formula  space group  case  method  remark  result
alpha-quartz GeO$_2$  P3$_1$21  (N$_{O}$–N$_{O}$) defect complex, charge -1, spin 1/2, about C1 symmetry, nucleus: Ge with 3 O at 1.74 to 1.76 Å and 1 N at 1.81 Å, 1.81 Å from the atom with the most spin  HSE06  this charge is never the stable one; the isotropic part lacks core polarization  isotropic component of the germanium-73 hyperfine tensor 21.6 MHz; b(⁷³Ge) (hyperfine tensor with A∥ = a + 2b) -0.56 MHz
isolated Zn adatom on Ir(111) at an A step (square microfacet)  -  -  r2SCAN+rVV10  -  closest Ir contact distance at the base of the step 2.56 Å; QTAIM charge at the foot of the step 0.50 e; magnitude of the Hirshfeld spin moment at the step's foot 0.00 Bohr magnetons